Calculations on tetragonal Sc2Ni2Sn (space group #127) (-0.75% axial strain in the [001] direction) with LDA yield a density of states within about 0.2 eV of the Fermi level of 0.677 states/eV per atom.